crystal & symmetry & theory & remark & bulk modulus [GPa] \\
\hline
SnCu$_{4}$Co & F$\bar{4}$3m & PBEsol & not the ground state & 144 \\
HfSnGe2O8 & P2/m & PBEsol & - & 217 \\